beta-gallia (space group C2/m), K_Ga, 6-coordinate Ga site, mean Ga–O bond length 2.00 Å, spin-only moments 1 μB (charge -1) and 0 μB (charge -2); r2SCAN + one-dimensional multiphonon theory with HSE06 coupling (remark: one charge is never the lowest (negative U); such values missed their lab check badly, and real capture can be far faster); direct multiphonon capture cross-section at 300 K (electron capture at charge -1) 7.7e-21 cm²
Si–N scission by HF(aq) at SiF2-NH in cyclo-SiF2NH(SiH2NH) (Si3N4 cluster model), extra explicit waters: 3, etchant: 1 M, mechanism: associative; DLPNO-CCSD(T)/CBS//B3LYP-D4 plus ωB97M-V/SMD solvation (remark: this method missed its lab check; in ωB97M-V/SMD it lies below a neighboring minimum, so is no barrier from that side); Gibbs energy of the second transition state relative to the separated reactants (2 H transfers, 25 °C) 24.3 kJ/mol; Gibbs energy of the third transition state relative to the separated reactants (Si-N breaks, 25 °C) -75.9 kJ/mol